Crystal	Space group	Theory	Volume [Å³ per atom]
TaNb6Ag	Pm-3, No. 200	r²SCAN+SOC	18.1